At the DFT (r2SCAN) level, the (01-12) surface of YIrH6 (R-3m) shows an ionization potential of 6.28 eV.
At the DFT (r2SCAN) level, a (1 0 1) slab of Y₃SiN₄H (I4/mcm, tetragonal) shows an ionization potential of 4.67 eV.
At the DFT (r2SCAN) level, the (001) surface of Sr3Ru5O15(O2) (P-1) shows an ionization potential of 4.81 eV.
According to r2SCAN+rVV10, a (1 1 0) slab of NiSeS (Pmn2₁, orthorhombic) has an ionization potential of 5.14 eV.
At the DFT (r2SCAN) level, a (1 0 0) slab of Ta₄Mg₃O₁₂F₂ (C2/c, monoclinic) shows an ionization potential of 8.94 eV.
According to DFT (r2SCAN), a (21̄1̄2) slab of V₂Ni₆O₉ (P3̄1m, trigonal) has an ionization potential of 3.73 eV.
At the DFT (r2SCAN) level, a (0 1 0) slab of AlSi₄C₄N (Pmn2₁, orthorhombic) shows an ionization potential of 4.36 eV.
At the DFT (r2SCAN) level, the (11-20) surface of BeO (R3m) shows an ionization potential of 7.60 eV.
According to DFT (r2SCAN), a (0 0 1) slab of CsC₆O₃NH₄ (P2₁/c, monoclinic) has an ionization potential of 5.38 eV.
At the DFT (r2SCAN) level, a (0 1 0) slab of CdNa₈Sb₂O₁₀ (P1̄, triclinic) shows an ionization potential of 3.82 eV.
At the DFT (r2SCAN) level, a (0 1 1) slab of ScSeS (P1̄, triclinic) shows an ionization potential of 6.17 eV.
At the r2SCAN+rVV10 level, a (0 0 1) slab of TaBaRbO₄ (P4/nmm, tetragonal) shows an ionization potential of 3.82 eV.
According to DFT (r2SCAN), a (0 1 0) slab of CdMgAgTlSe₄ (P222₁, orthorhombic) has an ionization potential of 5.20 eV.
At the DFT (r2SCAN) level, a (1 0 1) slab of melilite-type MgSr₂Si₂O₇ shows an ionization potential of 5.45 eV.
At the r2SCAN+rVV10 level, a (1 1 1) slab of BiYK₂Te₄ (P2/m, monoclinic) shows an ionization potential of 4.83 eV.
According to r2SCAN+rVV10, a (0001) slab of InSe (P3̄m1, trigonal) has an ionization potential of 5.85 eV.
At the r2SCAN+rVV10 level, a (4 0 1̄) slab of K₁₉BaOC₈N₁₆F₃ (C2, monoclinic) shows an ionization potential of 3.68 eV.
According to DFT (r2SCAN), a (0 0 1) slab of Nb₂Ca₄O₉ (P2₁/c, monoclinic) has an ionization potential of 4.74 eV.
At the DFT (r2SCAN) level, a (1 0 0) slab of AuNa₂As (Cmcm, orthorhombic) shows an ionization potential of 2.49 eV.
At the r2SCAN+U level, the (010) surface of BaNdFeO4 (Pnma) (remark: 4f levels left out) shows an ionization potential of 5.34 eV.
At the r2SCAN+rVV10 level, a (0 1 0) slab of Al₇As₅Se₃ (Pmc2₁, orthorhombic) shows an ionization potential of 5.99 eV.
At the DFT (r2SCAN) level, a (2 1 1) slab of cubic pyrochlore Tb₂Ge₂O₇ (remark: 4f levels left out) shows an ionization potential of 6.01 eV.
At the DFT (r2SCAN) level, a (1 2 0) slab of Cu₄AgI₅ (I4̄, tetragonal) shows an ionization potential of 5.04 eV.
According to DFT (r2SCAN), a (0 1 0) slab of Mo₃Lu₂O₁₂ (C2/c, monoclinic) has an ionization potential of 8.19 eV.